Simulation summary

formula & space group & functional & result \\
\hline
LaScHfIr$_2$ & I-4m2 & r2SCAN meta-GGA & field gradient Vzz (La) 4.95 ×10²¹ V/m²; field gradient's asymmetry (La) 0.00; quadrupole coupling size (La) 24.6 MHz; highest NQR line (La) 5.28 MHz; field gradient Vzz (Sc) 2.50 ×10²¹ V/m²; field gradient's asymmetry (Sc) 0.00 \\
La$_2$YCu$_6$ & P6/mmm & r2SCAN meta-GGA & bulk modulus 76 GPa \\
C11H10Br2O3 & P21 & r2SCAN+rVV10 & formation energy -0.17 eV per atom \\
TlInBi & P-6m2 & r2SCAN+rVV10 & plasma frequency 6.70 eV; rms Fermi velocity 10.5 ×10⁵ m/s; resistivity times mean free path 12.4 ×10⁻¹⁶ Ω m²; lowest plasma frequency 6.52 eV; highest plasma frequency 7.04 eV; resistivity times mean free path along best axis 11.0 ×10⁻¹⁶ Ω m² \\